- FeSi-type RuSi, interstitial Al atom: r2SCAN distance from the Al atom to its nearest neighbour, Si (charge +3) 2.25 Å, distance from the Al atom to its nearest neighbour, Si (charge +2) 2.25 Å
- zinc-blende Ge₀.₅Si₀.₅, interstitial Al atom: HSE06 (remark: this charge state isn't settled) distance from the Al atom to its nearest neighbour, Si (charge +2) 2.49 Å